DFT results

reaction RuCl2(CO)3* → RuCl(CO)3* + Cl* on Ru/Si-terminated CsCl-type RuSi(110) with 16.5 Ru per nm² preadsorbed, lateral cell area: 0.97 nm² by harmonic transition-state theory on RPBE//rev-vdW-DF2 (remark: the program warned about an electronic state; an adsorbed state may be short-lived; it may split as it lands; no saddle, as the path falls straight to the products; may be too fast, as any rise to the separated fragments isn't counted; further bonds break past the saddle) -> lg(k_fwd/s⁻¹) at 200 °C 11.1, lg(k_fwd/s⁻¹) at 300 °C 11.3, lg(k_fwd/s⁻¹) at 400 °C 11.4